Calculated properties

When the neutral O vacancy (site 1 of 6) in alpha-Bi2SeO5 (32-atom simulation cell) is calculated with r²SCAN+D3(BJ), the computed largest energy gap near the Fermi level is 1.823 eV and the computed electronic gap between occupied and empty levels is 1.823 eV. We ran DFT-HSE06 on ordered Cd0.75Zn0.25S0.5Se0.5 (P1) and found that its computed largest energy gap near the Fermi level is 1.736 eV and its computed electronic gap between occupied and empty levels is 1.736 eV. In experiments on undoped HfSiO4 (amorphous), the band gap is 6.0 eV. When Ag at the Si position in HfSiO4 (F-43m) (on 1 of 4 sublattice sites) is calculated with DFT-PBEsol, the computed largest energy gap near the Fermi level is 2.315 eV and the computed electronic gap between occupied and empty levels is 0.000 eV. We ran DFT-r2SCAN on the neutral Sn vacancy in ordered Sn0.5Si0.5O2 (Cmmm) (24-atom simulation cell) (remark: doubtful: the moment doesn't fit the electron count, so bands are partly filled on this k-mesh) and found that its computed largest energy gap near the Fermi level is 2.460 eV and its computed electronic gap between occupied and empty levels is 0.000 eV.